Compound, Case, Functional, Remark, Result
"Pt (111), bare", "reaction [C2H3O2]* + Ru(tmm)(CO)3 → [C2H3O2]Ru(tmm)(CO)2* + CO (Ru(tmm)(CO)3 = tricarbonyl(trimethylenemethane)ruthenium) at a full inhibitor layer of acetic acid (bound by AcOH → C2H3O2* + ½ H2; 7.2 per nm²), less one molecule per cell,, 1.67 nm² cell", r2SCAN+rVV10, not checked against measurements, "reaction energy to the adsorbed products, relative to the separated reactants -1.00 eV; ΔE, separated reactants → separated products 1.04 eV"
"bare WC(0001), ending in W versus methylated amorphous SiO2 (a model of SiOCH), with 2.8 Si-CH3 and 1.4 OH per nm²", "initial uptake of tricarbonyl(2,3-dimethylbutadiene)ruthenium with no inhibitor, precursor at 10 Pa", transition-state theory on rev-vdW-DF2//r2SCAN+rVV10 (no better than guessing on published processes), "this method missed its lab check on sticking probabilities; first steps on ideal surfaces, not a film's selectivity; one patch of a glass that a learned potential made; the limits are for a further step that takes 1 s or no time; the slab may have a lower form; this approach missed its lab check on selectivity; uptake on SiOCH may be too low; uptake on WC(0001) may be too high", lower-bound estimate of the decadic logarithm of the uptake-rate ratio of WC(0001) to SiOCH at 250 °C 12.6; lower-bound estimate of the decadic logarithm of the uptake-rate ratio of WC(0001) to SiOCH at 350 °C 11.6; upper limit of log10 of the uptake rate on WC(0001) over that on SiOCH at 250 °C 15.0; upper limit of log10 of the uptake rate on WC(0001) over that on SiOCH at 350 °C 14.0
bare TiN(100), "reaction Ru(tmm)(CO)3 → Ru(tmm)(CO)2* + CO* (Ru(tmm)(CO)3 = tricarbonyl(trimethylenemethane)ruthenium) at a full inhibitor layer of dichlorodimethylsilane (bound by SiMe2Cl2 → SiC2H6Cl* + Cl*; 1.7 per nm²), less one molecule per cell,, 1.78 nm² cell", rev-vdW-DF2//r2SCAN+rVV10, not checked against measurements, "reaction energy to the adsorbed products, relative to the separated reactants 0.00 eV"
a-SiO₂ slab with 4.1 surface OH per nm², "reaction O-H* + Ni(dmap)2 → O-Ni(dmap)* + Hdmap (Ni(dmap)2 = bis(1-dimethylamino-2-propoxo)nickel), 1.45 nm² cell", HSE06-D3(BJ)//r2SCAN+rVV10, not checked against measurements; one patch of a glass that a learned potential made; the slab has a lower form, "reaction energy to the adsorbed products, relative to the separated reactants -2.10 eV; ΔE, separated reactants → separated products -0.78 eV; by-product desorption energy 1.32 eV"
"OH-covered Cu₂O(100) (5.6 bridging OH per nm²), a model for native Cu oxide", "reaction Ru(EtCp)2 → C14H17Ru* + H* (by C-H scission, and then H2O leaves to the gas; Ru(EtCp)2 = bis(ethylcyclopentadienyl)ruthenium) at a full inhibitor layer of 3-hexyne (bound by hexyne + H* → C6H11*; 2.8 per nm²), less one molecule per cell,, 1.43 nm² cell", rev-vdW-DF2//r2SCAN+rVV10, not checked against measurements, "transition-state energy referenced to the reactants at infinite separation 0.61 eV; barrier height measured from the adsorbed state 1.55 eV; transition-state energy difference between the inhibited and uninhibited surfaces (inhibited − uninhibited, each at its best site) -0.09 eV; reaction energy to the adsorbed products, relative to the separated reactants 0.45 eV; ΔE, separated reactants → separated products 0.42 eV"
"Ru (0001), bare", "reaction C4H9S* → C4H9* + S* at a full inhibitor layer of butanethiol (bound by BuSH → C4H9S* + ½ H2; 5.7 per nm²), 1.57 nm² cell", transition-state theory on r2SCAN+rVV10, "this method missed its lab check on layers' densities and losses; the loss may only thin the layer; the product can fall back, so it assumes a further step that takes 1 s; the products may lie far above their lowest places; with estimated vibrations", "log10 of the site-normalised net rate (s⁻¹) at 150 °C, parallel reactions not considered -3.1; log10 of the site-normalised net rate (s⁻¹) at 250 °C, parallel reactions not considered -2.6"
"W (110), bare", "tetrakis(dimethylamido)hafnium adsorbed on a full inhibitor layer of butylsilane (bound by SiH3(nBu) → SiC4H11* + ½ H2; 4.7 per nm²), 1.48 nm² cell", rev-vdW-DF2//r2SCAN+rVV10, not checked against measurements, E_ads of the molecule (negative = bound) -0.54 eV
bare amorphous Al₂O₃ substrate, "reaction Ru(tmm)(CO)3 → Ru(tmm)(CO)2* + CO (Ru(tmm)(CO)3 = tricarbonyl(trimethylenemethane)ruthenium) at a full inhibitor layer of aniline (bound by aniline → C6H6N* + H*; 2.7 per nm²), 1.11 nm² cell", optB88-vdW//r2SCAN+rVV10, not checked against measurements; an unconfirmed saddle; one patch of a glass that a learned potential made, "transition-state energy referenced to the reactants at infinite separation 1.40 eV; barrier height measured from the adsorbed state 2.63 eV; transition-state energy difference between the inhibited and uninhibited surfaces (inhibited − uninhibited, each at its best site) 1.53 eV"
OH-terminated monoclinic HfO₂(1̄11) (2.3 terminal and 2.3 bridging OH nm⁻²), "reaction [C6H6N]* + HfCl4 → Cl* + [C6H6N]HfCl3 at a full inhibitor layer of aniline (bound by aniline + OH* → C6H6N* + H2O; 4.6 per nm²), 1.31 nm² cell", rev-vdW-DF2//r2SCAN+rVV10, not checked against measurements, "reaction energy to the adsorbed products, relative to the separated reactants -0.32 eV; ΔE, separated reactants → separated products 0.31 eV"
clean WC(0001) (W-terminated), "tricarbonyl(2,3-dimethylbutadiene)ruthenium adsorbed, 0.88 nm² cell", r2SCAN+rVV10, not checked against measurements, E_ads of the molecule (negative = bound) -5.62 eV
wurtzite-type CoO(0001) surface with a bridging OH coverage of 5.7 nm⁻² (model of the native oxide of Co), "MoO2Cl2 adsorbed on a full inhibitor layer of 3-hexyne (bound by hexyne + H* → C6H11*; 2.8 per nm²), 1.40 nm² cell", optB88-vdW//r2SCAN+rVV10, not checked against measurements; this method nearly closes the oxide's gap, E_ads of the molecule (negative = bound) -0.65 eV
"Cu (111), bare", "reaction [C2F3O2]* + Ru(tmm)(CO)3 → [C2F3O2]Ru(tmm)(CO)2* + CO (Ru(tmm)(CO)3 = tricarbonyl(trimethylenemethane)ruthenium) at a full inhibitor layer of CF3COOH (bound by CF3COOH → C2O2F3* + ½ H2; 6.1 per nm²), 1.48 nm² cell, gas at 10 Pa", transition-state theory on r2SCAN+rVV10, not checked against measurements; a higher saddle may lie on the way; a spectator ligand has slipped on or left its metal; with estimated vibrations, "log10 of the site-normalised net rate (s⁻¹) at 150 °C, parallel reactions not considered -30.2; log10 of the site-normalised net rate (s⁻¹) at 250 °C, parallel reactions not considered -24.6; log10 of the site-normalised net rate (s⁻¹) at 350 °C, parallel reactions not considered -20.8"
"W native oxide, modeled as a-WO₃ with 4.1 OH/nm²", "tetrakis(dimethylamido)hafnium adsorbed on a full inhibitor layer of 3-hexyne (bound by hexyne + H* → C6H11*; 2.7 per nm²), less one molecule per cell,, 1.46 nm² cell", r2SCAN+rVV10, not checked against measurements; one patch of a glass that a learned potential made, E_ads of the molecule (negative = bound) -0.96 eV
amorphous Si3N4 with 4.3 NH2 and 4.3 NH per nm², "reaction N-H* + MoCl5 → N-MoCl4* + HCl at a full inhibitor layer of butyltrihydroxysilane (bound by Si(nBu)(OH)3 + NH2* → SiC4H11O3* + NH3; 3.4 per nm²), 1.16 nm² cell, gas at 10 Pa", transition-state theory on optB88-vdW//r2SCAN+rVV10, "not checked against measurements; a higher saddle may lie on the way; from a constrained structure, not a true saddle; its edge-sharing tetrahedra may be unusually reactive; its electronic state is in doubt; one patch of a glass that a learned potential made; the slab has a lower form; with estimated vibrations", decadic logarithm of the rate coefficient in s⁻¹ for reaction out of the adsorbed state at 400 °C -12.0
"clean (010) surface of orthorhombic NiSi (Pnma, b < a and b < c)", "reaction Ru(EtCp)2 → C14H17Ru* + H* (by C-H scission; Ru(EtCp)2 = bis(ethylcyclopentadienyl)ruthenium), 1.13 nm² cell", RPBE//r2SCAN+rVV10, r2SCAN+rVV10 missed its lab check on barriers; a higher saddle may lie on the way; crowded by its periodic images; the adsorbed molecule has a nearly broken bond; the slab has a lower form, barrier height measured from the adsorbed state 0.97 eV
"Si(100)-(2×1), with one H on each dimer atom, carrying the product of Ru(chd)(CO)3 → Ru(chd)(CO)2* + CO", "reaction RuH(chd)(CO)2* + H2 → RuH(chd)(CO)(H2)* + CO, 1.18 nm² cell, gas at 10 Pa", transition-state theory on ωB97M-V//r2SCAN+rVV10, not checked against measurements; an unconfirmed saddle; other bonds change too; the saddle may be that of another motion; with estimated vibrations, "Arrhenius activation energy Ea with the adsorbed state as initial state, T = 250 °C 1.53 eV; decadic logarithm of the rate coefficient in s⁻¹ for reaction out of the adsorbed state at 250 °C -4.9; log kb (base 10, backward reaction, s⁻¹) at 250 °C 8.8; lg of the reactive collision probability at the surface at 250 °C -17.4"
hydroxylated (0001) surface of wurtzite ZnO with 5.6 bridging OH groups per nm², "reaction HfCl4 → HfCl3* + Cl* at a full inhibitor layer of aniline (bound by aniline + OH* → C6H6N* + H2O; 4.9 per nm²), less one molecule per cell,, 1.44 nm² cell, gas at 10 Pa", transition-state theory on rev-vdW-DF2//r2SCAN+rVV10, "not checked against measurements; from a constrained structure, not a true saddle; the polar slab has an unscreened field; the top may be a constrained point on the way into the layer; with estimated vibrations", "Arrhenius activation energy Ea with the adsorbed state as initial state, T = 250 °C 1.15 eV; decadic logarithm of the rate coefficient in s⁻¹ for reaction out of the adsorbed state at 250 °C 0.5; lg of the reactive collision probability at the surface at 250 °C -12.4"